With PET-OMat-S+D3(BJ) (machine-learned potential), we obtain for HgTe (mercuric telluride) (space group P3_221, trigonal) (ε_biax = +2% in the (0001) plane) a lowest optical phonon at the zone centre (negative if imaginary) of 22.40 cm⁻¹.
With PET-OMat-S (machine-learned potential), we obtain for WGeSi (space group I4mm, tetragonal) (external pressure of 3 GPa) a lowest optical phonon at the zone centre (negative if imaginary) of 180.0 cm⁻¹.